Simulation summary

amorphous SiO2 with 4.1×10¹⁴ OH/cm², (cyclopentadienyl)tris(dimethylamido)hafnium adsorbed on a full inhibitor layer of (dimethylamino)dimethyl(octyl)silane (bound by SiMe2(nOct)(NMe2) + H* → SiC10H23* + C2H7N; 2.8 per nm²), 10 Pa gas pressure, 1.45 nm² cell; transition-state theory on ωB97M-V//r²SCAN+rVV10 (remark: not checked against measurements; one patch of a glass that a learned potential made; the slab has a lower form; with estimated vibrations); log10 of the equilibrium fractional coverage by the intact molecule at 250 °C, ignoring reactions: -4.2
β-Si3N4(0001) with 6.0 OH and 6.0 NH per nm², carrying the product of O-H* + RuCpEt(CO)2 → O-Ru(C5H5)(CO)2* + C2H6, reaction Ru(C5H5)(CO)2* + H2 → RuH(C5H5)(CO)2* + H* (with that H on an atom that held the fragment), 1.50 nm² cell, gas at 10 Pa; transition-state theory on ωB97M-V//r²SCAN+rVV10 (remark: not checked against measurements; the slab has a lower form); Arrhenius activation energy at 250 °C, relative to the adsorbed state: 1.45 eV; log10 of the surface reaction rate constant relative to the adsorbed state, k in s⁻¹, T = 250 °C: -2.6; log10 of the reactive uptake coefficient at 250 °C: -15.3
Ru(0001) surface covered by disordered RuO2 with 3.8 OH/nm² (Ru native-oxide model), reaction O-[C4H12NSi]* + Ru(EtCp)2 → O-Ru(EtCp)* + [C4H12NSi]EtCp (Ru(EtCp)2 = bis(ethylcyclopentadienyl)ruthenium) at a full inhibitor layer of bis(dimethylamino)dimethylsilane (bound by SiMe2(NMe2)2 + H* → SiC4H12N* + C2H7N; 1.9 per nm²), A = 1.57 nm² per cell; r²SCAN+rVV10 (remark: not checked against measurements; from a constrained structure, not a true saddle; one patch of a glass that a learned potential made); transition-state energy relative to the separated reactants: 4.47 eV; E_TS − E_IS, with the adsorbed state as initial state (IS): 5.30 eV
bare TiN(100), reaction Mo(cht)(CO)3 → C10H7MoO3* + H* (by C-H scission, on the surface's metal atoms; Mo(cht)(CO)3 = tricarbonyl(cycloheptatriene)molybdenum) at a full inhibitor layer of ethanol (bound by EtOH → C2H5O* + ½ H2; 6.7 per nm²), less one molecule per cell,, 1.78 nm² cell, gas at 10 Pa; transition-state theory on rev-vdW-DF2//r²SCAN+rVV10 (remark: not checked against measurements; a product has no bond to the surface, and might desorb; assumes that the H is carried off; with estimated vibrations); log10(r_net / s⁻¹) per site at 150 °C, competing reactions neglected: -27.4; log10(r_net / s⁻¹) per site at 250 °C, competing reactions neglected: -22.8; log10(r_net / s⁻¹) per site at 350 °C, competing reactions neglected: -19.6